Task: estimate the HISS result for near-interface B_Si in the HfO2/Si(001) system (a-HfO2, 0.0 Å from interface 1 = upper Si(001) surface in contact with HfO2) (remark: one site in one model; includes a wider rearrangement of the stack; the same calculation in HSE06 missed its lab check).
Answer: (+1/-1) charge transition level above the Si VBM 0.94 eV

Q: What does r2SCAN meta-GGA give for a near-interfacial V_Si center in a Si3N4-on-Si(001) stack (5.4 Å on the Si side of interface 1, site bonded to 4 Si atoms) (remark: one site in one model; the same calculation in HSE06 missed its lab check)?
A: The (0/-1) charge transition level above the Si VBM is 0.69 eV.

Q: What does HISS give for an O vacancy near the interface in HfO2/SiO2/Si(001) (0.9 Å inside the amorphous HfO2 layer from interface 3 (second SiO2/HfO2 boundary), 2 Hf and 1 Si neighbours bonded) (remark: one site in one model; one charge is only metastable; includes a wider rearrangement of the stack; its rebonding leaves an atom further out short of a bond; not converged with the cell's size; a lower structure may be missing; the same calculation in HSE06 missed its lab check)?
A: The (+2/+1) charge transition level above the Si VBM is 1.97 eV.

Task: estimate the HSE06 hybrid DFT result for an O vacancy with added H and OH near the interface of SiO2 on Si(001) (model 3) (at a depth of 0.4 Å in amorphous SiO2 from interface 1) (remark: one site in one model; one charge is only metastable; a lower structure may be missing; its depth differs with its charge; this method missed its lab check).
Answer: (+2/0) charge transition level above the Si VBM -0.54 eV